Computed values

## Co$_3$Cr$_2$V$_4$O$_{18}$ [P$\bar{1}$, no. 2]
r²SCAN results
largest spin moment on one atom: 2.850 μB

## MoVSeTe$_3$ [P3m1, no. 156], lattice fixed to that of WMoSeTe$_3$
LDA results
largest spin moment on one atom: 0.594 μB

## Cr$_3$Sr$_2$O$_8$ [C2/m, no. 12]
r²SCAN results
largest spin moment on one atom: 2.260 μB

## Cu$_2$MnS$_3$O$_9$ [P$\bar{1}$, no. 2]
r²SCAN results
largest spin moment on one atom: 4.500 μB